| compound | symmetry | case | method | remark | result |
|---|---|---|---|---|---|
| C₁₄H₄S₁₂ | P2₁ | [100] axis strained uniaxially by -0.8% | rVV10 | doubtful: the cell isn't fully relaxed | energy relative to the unstrained cell 0.133 meV/atom; uniaxial stress, positive in tension -0.211 GPa |
| C2H8N6NiS2 | P21/c | - | HSE06 | - | calculated smallest direct gap 3.327 eV |
| Cs₂LiCrH₆ | P3̄m1 | AFM stacking of FM (101̄0) layers | revTPSS | - | largest spin moment on one atom 2.928 μB |
| Hg3SnS4 | Pm-3m | - | r2SCAN | - | bulk modulus 74 GPa |